Formula & Symmetry & Theory & Result \\
\hline
RaNiF$_{4}$ & Cmc2$_{1}$ & r2SCAN+U & m$_{e}$* along a 5.9 m₀; m$_{e}$*[001] 10 m₀ \\
CaSnB$_{2}$S$_{6}$ & R$\bar{3}$ & DFT (r2SCAN) & hole effective mass in the ab plane 0.77 m₀; hole eff. mass (c direction) 1.8 m₀ \\
Pd$_{4}$BiAs$_{3}$ & Imm2 & DFT (r2SCAN) & arsenic 4s occupation number per atom 1.7; centroid of the occupied As 4s PDOS (E$_{F}$ = 0) -11.45 eV; arsenic 4p occupation number per atom 3.4; centroid of the occupied As 4p PDOS (E$_{F}$ = 0) -4.15 eV \\
ScFe$_{3}$B$_{2}$ & P6/mmm & DFT (r2SCAN) & unscreened intraband plasma energy 4.28 eV; minimum principal-axis bare plasma energy ħω_p,min 2.73 eV; lowest plasmon frequency 8.28 eV; −Re(ε)/Im(ε) at a wavelength of 633 nm 0.15; solar absorptance of an opaque sample 40 %; visible light transmittance of a 10 nm film 25 % \\
CaAsSe3 & P1 & r2SCAN+rVV10 & single-crystal elastic constant C44 17.4 GPa; single-crystal elastic constant C55 12.3 GPa; single-crystal elastic constant C66 13.2 GPa; single-crystal elastic constant C14 -1.3 GPa; single-crystal elastic constant C15 -6.4 GPa; single-crystal elastic constant C16 1.5 GPa \\
Ca$_{2}$Pd$_{5}$SnGe$_{2}$ & P4/mbm & DFT (r2SCAN) & average Bader volume per Ca atom 13.3 Å^3; average Bader volume per Pd atom 21.2 Å^3; average Bader volume per Sn atom 19.8 Å^3; average Bader volume per Ge atom 16.1 Å^3 \\
Zr2FeCo3 & R-3m & DFT (r2SCAN) & average Bader volume per Zr atom 14.0 Å^3; average Bader volume per Fe atom 13.8 Å^3; average Bader volume per Co atom 14.6 Å^3 \\
Ru$_{3}$Ga$_{2}$Ge & Cmmm & DFT (r2SCAN) & abs. cross section per particle volume (small sphere in water, 400–700 nm) 14 μm²/μm³; abs. cross section per particle volume (small sphere in water, 700–1350 nm) 12 μm²/μm³ \\